First-principles data

BaCdPF [P4/nmm]
functional: AFQMC on cohesion (with the RPA's size correction)
auxiliary-field QMC cohesive energy E$_{coh}$: 3.839 eV per atom
fraction of the cohesive energy due to electron correlation: 37 %

Sc$_3$PtGe$_3$ [C2/m]
functional: r²SCAN
magnetic moment per atom: 0.0 μB per atom

Zn2In2O5 [R3m]
functional: r²SCAN
enthalpy of formation: -1.7 eV per atom

Mg$_2$Sc$_3$CrS$_8$ [R$\bar{3}$m]
functional: r²SCAN+DMFT at 600 K
DMFT magnetic-ion character of the band-edge states (lesser of the two edge values, 0 if there is no gap or a broad band defines it): 43 %

Na$_7$O$_2$Cl$_3$ [I4/mmm]
functional: r²SCAN
density: 2.19 g cm⁻³
formation energy ΔE$_{cp}$ relative to the most competing phases: 13 meV atom⁻¹
cohesive energy per atom: 3.14 eV per atom

LiSbS$_2$ [C2/c]
functional: AFQMC on cohesion (against r²SCAN)
auxiliary-field quantum Monte Carlo correction to the cohesive energy: 0.10 eV per atom

Sm$_3$Co$_2$Ge$_3$ (010) surface [Cmcm], no spin
functional: GGA-PBEsol
work function φ: 2.7 eV

SrLaNiRuO$_6$ [Pc]
functional: r²SCAN
magnetic moment per atom: 0.0 μB per atom

TaMoO$_4$ (010) surface [Cmmm]
functional: r²SCAN
IP: 4.6 eV

ilmenite-type MgSnO$_3$ (10$\bar{1}$7) surface
functional: r²SCAN
γ$_{surf}$: 1.2 J/m2

Ra$_2$CuSeO$_6$ [I4/mmm]
functional: HSE
calculated band gap: 1.9 eV

L10 NiPt [P4/mmm]
functional: r²SCAN
mean atomic volume: 13 Å^3/atom